Within r2SCAN+rVV10, the reaction Si* + F* + HBr(g) → SiBr* + HF(g) at a top Si atom (originally bonded to 3 O and 1 F) on amorphous SiO2 with 4.1 F per nm² (1.45 nm² cell) (remark: not checked against measurements; one patch of a glass that a learned potential made) is found to have a ligand-uptake reaction energy of 0.66 eV.
Within HSE06-D3(BJ)//r2SCAN+rVV10, the reaction Sc(acac)* + F* + Hacac(g) → Sc(acac)2* + HF(g) at a top Sc atom (originally bonded to 6 F) on ScF3(100) (6-fold coordinated site) (1.62 nm² cell) (remark: not checked against measurements; a state may be metastable; crowded by its periodic images) is found to have a ligand-uptake reaction energy of 0.14 eV.
The reaction Al* + F* + C2H6(g) → Al(C2H5)* + HF(g) at a top Al atom (originally bonded to 5 F) on AlF3 (amorphous) (1.39 nm² cell) was studied in rev-vdW-DF2//r2SCAN+rVV10 (remark: not checked against measurements; one site of one small amorphous model), where its ligand-uptake reaction energy equals 1.86 eV.
Within r2SCAN+rVV10, the reaction Ga* + F* + Hhfac(g) → Ga(hfac)* + HF(g) at a top Ga atom (originally bonded to 5 F) on (01-12) GaF3 at the fivefold site (2.01 nm² cell) (remark: not checked against measurements) is found to have a ligand-uptake reaction energy of -1.05 eV.